At the r2SCAN+U+rVV10 level, Cu2SiF8 (C2/m) (remark: without LO-TO splitting) shows a highest optical phonon frequency at Γ of 721 cm^-1.
As measured, HfO2 (P21/c) has a highest zone-centre phonon of 774 cm⁻¹ (monoclinic, highest Raman-active mode, Raman spectroscopy). According to DFT-r2SCAN, monoclinic HfO₂ (remark: without LO-TO splitting) has a highest optical phonon frequency at Γ of 770 cm^-1.